At the HSE06 on r²SCAN geometries level, a Ga atom (neighbours O at 1.88, 1.92, 1.97 and 2.05 Å; H at 1.63 Å; nearest metal Zn at 2.97 Å; 1.63 Å from the defect) at an O vacancy holding one H (charge -1; as H on metal; the missing O was bonded to 2 Ga and 1 Zn; nearest metals In at 2.0 Å, In at 2.1 Å, In at 2.4 Å, Ga at 2.8 Å and Ga at 3.5 Å) in non-crystalline InGaZnO4 (remark: such values missed their lab check; a learned potential made the glass; it may ionize in a larger cell; metals trap two of the electrons, and in HSE06 such forms are almost never as stable as charge +1) shows a C_Q(⁷¹Ga) of -26.1 MHz and an asymmetry ηQ of the quadrupole coupling tensor of 0.29. According to LAK on r²SCAN geometries, a Ga atom (bonded to 4 O at 1.81 to 1.95 Å) in amorphous 1:3:6 indium-gallium-zinc oxide (melt-quench model no. 4, without defects) (remark: such values missed their lab check; a learned potential made the glass) has a C_Q(⁷¹Ga) of 24.7 MHz. At the LAK on r²SCAN geometries level, a Ga atom (bonded to 4 O; 3.11 Å from the defect) at an O vacancy holding one H (charge +1; as H on metal; the missing O was bonded to 4 In; nearest metals In at 2.0 Å, In at 2.3 Å, In at 2.6 Å, In at 2.7 Å and Ga at 3.4 Å) in amorphous 10:1:1 indium-gallium-zinc oxide (remark: such values missed their lab check; a learned potential made the glass; the sign means little, as η is near 1) shows a C_Q(⁷¹Ga) of -10.1 MHz. According to HSE06 on r²SCAN geometries, a Ga atom (bonded to 4 O; 2.69 Å from the defect) at an O vacancy (charge +2; the missing O was bonded to 2 Ga and 1 Zn; nearest metals Zn at 2.1 Å, Ga at 2.7 Å, Ga at 2.9 Å, Ga at 3.3 Å and Ga at 3.3 Å) in amorphous 1:2:1 indium-gallium-zinc oxide (remark: such values missed their lab check; a learned potential made the glass; includes a lasting rearrangement of the glass) has a C_Q(⁷¹Ga) of -24.5 MHz. At the HSE06 on r²SCAN geometries level, a Ga atom (bonded to 5 O; 3.32 Å from the defect) at an O vacancy holding one H (charge -1; as H on metal; the missing O was bonded to 3 Ga; nearest metals Ga at 1.1 Å, Ga at 1.6 Å, Ga at 2.5 Å, Ga at 3.1 Å and Ga at 3.4 Å) in amorphous Ga2O3 (remark: such values missed their lab check; a learned potential made the glass; metals trap two of the electrons, and in HSE06 such forms are almost never as stable as charge +1) shows a C_Q(⁷¹Ga) of -15.4 MHz. At the r2SCAN level, a Ga atom (with a share of the trapped electrons; neighbours O at 1.84, 1.85 and 1.92 Å; nearest metal Ga at 2.51 Å; 1.55 Å from the defect) at an O vacancy (charge 0; the missing O was bonded to 1 In and 3 Ga; nearest metals Ga at 1.4 Å, Ga at 1.5 Å, Ga at 2.4 Å, In at 2.4 Å and Ga at 3.2 Å) in amorphous In-Ga-Zn oxide (In:Ga:Zn = 1:3:2) (remark: such values missed their lab check; a learned potential made the glass) shows a C_Q(⁷¹Ga) of 15.5 MHz and an asymmetry ηQ of the quadrupole coupling tensor of 0.14. At the r2SCAN level, a Ga atom (bonded to 4 O; 3.77 Å from the defect) at an O vacancy holding one H (charge -1; as H on metal; the missing O was bonded to 1 In, 1 Ga and 1 Zn; nearest metals Ga at 1.8 Å, Zn at 2.0 Å, In at 2.5 Å, Zn at 3.0 Å and Zn at 3.3 Å) in amorphous 2:1:2 indium-gallium-zinc oxide (remark: such values missed their lab check; a learned potential made the glass; it may ionize in a larger cell; metals trap two of the electrons, and in HSE06 such forms are almost never as stable as charge +1; includes a lasting rearrangement of the glass) shows a C_Q(⁷¹Ga) of -21.6 MHz and an asymmetry ηQ of the quadrupole coupling tensor of 0.10. According to LAK on r²SCAN geometries, a Ga atom (bonded to 4 O; 3.06 Å from the defect) at interstitial H (charge -1; as a hydroxyl; nearest metals Zn at 2.4 Å, Ga at 2.4 Å, Ga at 2.9 Å, Ga at 3.1 Å and Ga at 3.6 Å) in amorphous ternary oxide containing gallium and zinc in a mole ratio of 5 to 1 (remark: such values missed their lab check; a learned potential made the glass; metals trap two of the electrons, and in HSE06 such forms are almost never as stable as charge +1; includes a lasting rearrangement of the glass) has a C_Q(⁷¹Ga) of 21.0 MHz. According to r²SCAN with semicore states, a Ga atom (bonded to 5 O at 1.90 to 2.03 Å) in amorphous ternary oxide containing gallium and zinc in a mole ratio of 1 to 1 (melt-quench model no. 1, without defects) (remark: such values missed their lab check; a learned potential made the glass) has a C_Q(⁷¹Ga) of 8.1 MHz. At the LAK on r²SCAN geometries level, a Ga atom (bonded to 4 O; 3.18 Å from the defect) at interstitial H (charge -1; as H on metal; nearest metals Ga at 1.6 Å, Zn at 1.8 Å, Ga at 2.9 Å, Ga at 3.2 Å and Zn at 3.2 Å) in amorphous ternary oxide containing gallium and zinc in a mole ratio of 2 to 1 (remark: such values missed their lab check; a learned potential made the glass; usually not the lowest form at this charge; includes a lasting rearrangement of the glass) shows a C_Q(⁷¹Ga) of 15.6 MHz. According to r2SCAN, a Ga atom (bonded to 4 O; 3.24 Å from the defect) at an O vacancy holding one H (charge +1; as H on metal; the missing O was bonded to 1 In and 2 Ga; nearest metals Ga at 1.8 Å, Ga at 2.2 Å, In at 2.3 Å, In at 3.2 Å and Ga at 3.2 Å) in amorphous ternary oxide containing indium and gallium in a mole ratio of 3 to 1 (remark: such values missed their lab check; a learned potential made the glass) has a C_Q(⁷¹Ga) of 20.4 MHz and an asymmetry ηQ of the quadrupole coupling tensor of 0.43. According to HSE06 on r²SCAN geometries, a Ga atom (bonded to 4 O at 1.82 to 1.88 Å) (the lower in coupling of 2 such) in amorphous 1:1:4 indium-gallium-zinc oxide (melt-quench model no. 4, without defects) (remark: such values missed their lab check; a learned potential made the glass) has a C_Q(⁷¹Ga) of 9.2 MHz. According to HSE06 on r²SCAN geometries, a Ga atom (bonded to 5 O; to 4 O without the defect; 3.44 Å from the defect) at an O vacancy holding one H (charge +1; as H on metal; the missing O was bonded to 2 In and 2 Ga; nearest metals Ga at 1.8 Å, Ga at 2.2 Å, In at 2.3 Å, In at 2.7 Å and Ga at 3.5 Å) in amorphous ternary oxide containing indium and gallium in a mole ratio of 1 to 2 (remark: such values missed their lab check; a learned potential made the glass; includes a lasting rearrangement of the glass) has a C_Q(⁷¹Ga) of -19.2 MHz. According to HSE06 on r²SCAN geometries, a Ga atom (bonded to 4 O; 3.79 Å from the defect) at interstitial H (charge +1; as a hydroxyl; nearest metals In at 2.6 Å, In at 2.6 Å, In at 2.7 Å, In at 2.8 Å and Zn at 3.5 Å) in amorphous 5:1:6 indium-gallium-zinc oxide (remark: such values missed their lab check; a learned potential made the glass; includes a lasting rearrangement of the glass) has a C_Q(⁷¹Ga) of 12.9 MHz. At the LAK on r²SCAN geometries level, a Ga atom (bonded to 4 O; 3.85 Å from the defect) at interstitial H (charge +1; as a hydroxyl; nearest metals Ga at 2.4 Å, Zn at 2.4 Å, Zn at 2.4 Å, Zn at 2.7 Å and Zn at 2.9 Å) in amorphous ternary oxide containing gallium and zinc in a mole ratio of 1 to 2 (remark: such values missed their lab check; a learned potential made the glass; includes a lasting rearrangement of the glass) shows a C_Q(⁷¹Ga) of -7.5 MHz. At the r2SCAN level, a Ga atom (bonded to 4 O; 3.20 Å from the defect) at an O vacancy (charge 0; the missing O was bonded to 3 Ga; nearest metals Ga at 1.6 Å, Ga at 1.7 Å, Ga at 2.4 Å, Ga at 2.8 Å and Ga at 3.2 Å) in amorphous 1:4:1 indium-gallium-zinc oxide (remark: such values missed their lab check; a learned potential made the glass; the sign means little, as η is near 1) shows a C_Q(⁷¹Ga) of 19.8 MHz and an asymmetry ηQ of the quadrupole coupling tensor of 0.94. According to LAK on r²SCAN geometries, a Ga atom (bonded to 4 O; to 5 O without the defect; 2.36 Å from the defect) at an O vacancy holding one H (charge +1; as H on metal; the missing O was bonded to 1 In and 3 Ga; nearest metals Ga at 2.0 Å, In at 2.3 Å, Ga at 2.4 Å, Ga at 2.9 Å and In at 3.6 Å) in amorphous In-Ga oxide (In:Ga = 1:5) (remark: such values missed their lab check; a learned potential made the glass) has a C_Q(⁷¹Ga) of 22.5 MHz. According to r2SCAN, a Ga atom (bonded to 4 O; 3.82 Å from the defect) at interstitial H (charge +1; as a hydroxyl; nearest metals Zn at 2.3 Å, In at 2.5 Å, Zn at 2.6 Å, In at 2.7 Å and Zn at 3.2 Å) in amorphous 1:1:2 indium-gallium-zinc oxide (remark: such values missed their lab check; a learned potential made the glass) has a C_Q(⁷¹Ga) of -18.0 MHz and an asymmetry ηQ of the quadrupole coupling tensor of 0.88.